DFT results

When interstitial C in Sn5Te7 (space group C2/m) is calculated with r2SCAN+rVV10, the V(host + one C atom) − V(host) is 25.9 Å^3 and the total magnetic moment of the cell with one extra C atom relative to the pristine cell is 0.00 μB.

We ran DFT (PBEsol) on a Cᵢ center in orthorhombic Nb₈SrO₁₄ (space group Pbam) and found that its V(host + one C atom) − V(host) is 9.9 Å^3 and its total magnetic moment of the cell with one extra C atom relative to the pristine cell is 0.00 μB.